Simulation summary

crystal  space group  case  theory  remark  result
GaAl7N8  Cm  N 1s core level, reference: TiN, in space group 225  r²SCAN  -  binding energy EB (E_VBM = 0) 394.93 eV; XPS chemical shift -2.24 eV; initial-state term of the binding energy shift ΔEB -3.77 eV; relaxation contribution to the binding energy shift 1.52 eV
M-YTaO4  #15  -  r²SCAN  -  centroid of the Y-projected phonon DOS 189 1/cm; centroid of the Ta-projected phonon DOS 184 1/cm; centroid of the O-projected phonon DOS 458 1/cm
NaBaZrF7  #62  -  r²SCAN  -  ω_max 561 1/cm; highest LO phonon frequency at Γ 561 1/cm; DOS-weighted average phonon frequency ωav 252 1/cm; Debye temperature from the mean lattice vibrational frequency 483 K; widest gap in the phonon density of states 11 1/cm; vibrational zero-point energy 46.8 meV atom⁻¹
Zn3TeO6  #146  -  r²SCAN  signs depend on the cell's orientation  piezoelectric modulus d11 3.4 pC/N; piezoelectric modulus d14 -2.4 pC/N; piezoelectric modulus d15 3.8 pC/N; piezoelectric modulus d22 1.9 pC/N; piezoelectric modulus d31 -0.5 pC/N; piezoelectric modulus d33 4.0 pC/N